DFT results

Crystal; Space group; Functional; Mean atomic volume [Å³/atom]
NbNiRu; Amm2; r²SCAN; 13.9
Cu10Mn2Sb4S13; I-42m; r²SCAN; 19.3